Crystal  System  Theory  Remark  Result
Y-doped rutile TiO2 with 2 Y replacing Ti and 1 O vacancy per 8 formula units  most stable ordering in the search, (110) layer under -2% equibiaxial strain, P1 phase, a ≤ b along the ideal rutile axes, evaluated for one domain at constant strain and 0 K  r2SCAN+rVV10 with PBEsol's Born charges and ε∞  this method missed its lab check; a very soft mode makes the permittivity uncertain normal to the film; for one orientation of the dopants; the cell is polar, so this may be a frozen ferroelectric's response; undoped rutile TiO2 comes out much too soft  mean static relative permittivity 31.4; total (electronic + ionic) out-of-plane dielectric constant 14.8; zero-frequency relative permittivity along a 29.7; static relative permittivity along the b axis 24.1; static k value in the c direction 40.4
(Sc, Cl) co-doped anatase TiO2 (1 Sc_Ti + 1 Cl_O in 8 f.u.)  lowest-energy configuration found, relaxed at zero stress, space group Cm, ideal anatase axes a ≤ b, single domain, clamped, 0 K  LDA  the same calculation in r2SCAN+rVV10 missed its lab check; a very soft mode makes the permittivity uncertain along one axis; functionals give different space groups; the cell is polar, so this may be a frozen ferroelectric's response  mean static relative permittivity 70.1; zero-frequency relative permittivity along a 43.6; static relative permittivity along the b axis 143; static k value in the c direction 23.6
HfO2 in the polar orthorhombic Pca2_1 structure with Gd replacing 12.5% and Ge replacing 6.25% of the cations, charge-balanced by vacancies on 3.12% of the O sites  zero external stress, random alloy modelled by one Hf26Gd4Ge2O62 SQS  r2SCAN+rVV10  -  mean static dielectric constant at fixed strain 22.0; static dielectric tensor component ε_11 at fixed strain, with 1 along the long axis a 19.5; clamped static relative permittivity along b 23.0; static dielectric constant along the polar c axis at fixed strain 23.4
P21/c Hf0.5Zr0.5O2 co-doped with 6.25% La on the cation sublattice and 3.12% F on the anion sublattice  zero external stress, random alloy modelled by one Hf15Zr15La2O62F2 SQS  r2SCAN+rVV10  -  mean static dielectric constant at fixed strain 19.3; minimum principal static dielectric constant (clamped, constant strain) 16.0; ε_2^S (static, ε_1^S ≤ ε_2^S ≤ ε_3^S, principal values) 19.9; largest principal static ε_r at constant strain 21.9
Ruddlesden-Popper Sr4Ti3O10  (001) film at +3% biaxial strain, space group Aea2, the ideal Ruddlesden-Popper cell's axes a ≤ b, single domain at 0 K and fixed strain  LDA  the same calculation in r2SCAN+rVV10 missed its lab check; the Ruddlesden-Popper cell can't hold tilts that may lower it; the cell is polar, so this may be a frozen ferroelectric's response  mean static relative permittivity 46.2; total (electronic + ionic) out-of-plane dielectric constant 25.3; zero-frequency relative permittivity along a 56.7; static relative permittivity along the b axis 56.7; static k value in the c direction 25.3
polar orthorhombic (Pca21) HfO2 with Nd on 6.25% of the cation sites and compensating vacancies on 1.56% of the O sites  (001) film at -2% biaxial strain, one quasi-random Hf30Nd2O63 cell  LDA  not checked against measurements  mean static dielectric constant at fixed strain 20.8; through-thickness static dielectric constant at fixed strain 22.3; ⟨ε_∞⟩ 5.15; static dielectric tensor component ε_11 at fixed strain, with 1 along the long axis a 18.2; clamped static relative permittivity along b 21.8; static dielectric constant along the polar c axis at fixed strain 22.3
t-ZrO2:Y (P42/nmc) with 6.25% Y on the cation sublattice and 1.56% charge-compensating V_O on the O sublattice  in-plane lattice fixed to the polar phase's (001) plane at -1% biaxial strain, most stable orientation of this phase, one Zr30Y2O63 special quasirandom structure  PBEsol  the same calculation in r2SCAN+rVV10 missed its lab check  mean static dielectric constant at fixed strain 42.1; ε_⊥ at constant strain (4-fold axis in-plane) 54.1; minimum principal static dielectric constant (clamped, constant strain) 21.8; ε_2^S (static, ε_1^S ≤ ε_2^S ≤ ε_3^S, principal values) 48.5; largest principal static ε_r at constant strain 55.8
Y-doped monoclinic Hf0.5Zr0.5O2 (P21/c) with Y on 6.25% of cation sites and charge-compensating vacancies on 1.56% of O sites  zero external stress, random alloy modelled by one Hf15Zr15Y2O63 SQS  LDA  -  mean static dielectric constant at fixed strain 18.0; minimum principal static dielectric constant (clamped, constant strain) 15.2; ε_2^S (static, ε_1^S ≤ ε_2^S ≤ ε_3^S, principal values) 18.6; largest principal static ε_r at constant strain 20.3